Computed values

| formula | system | method | remark | result |
|---|---|---|---|---|
| CN adsorbed on Mo(111) | - | RPBE//rev-vdW-DF2 | the same calculation in rev-vdW-DF2 missed its lab check | formation energy (against CH4(g), NH3(g) and H2(g)) 1.39 eV |
| an isolated pair of neutral B and Br atoms | lowest electronic state found, classical scattering by the repulsive part of the potential, by centre-of-mass energy | scalar-relativistic r2SCAN | not checked against measurements | momentum-transfer cross section (at 100 eV) 2.36 Å²; momentum-transfer cross section (at 300 eV) 1.25 Å²; momentum-transfer cross section (at 1000 eV) 0.551 Å²; momentum-transfer cross section (at 3000 eV) 0.221 Å² |